Q: What does RPBE give for diffusion of the interstitial O along the Σ5 (310)[001] symmetric tilt grain boundary in CsCl-type IrAl (remark: not checked against measurements)?
A: The ΔE_seg (reference: same defect in bulk IrAl, negative = segregation favored) is -2.85 eV.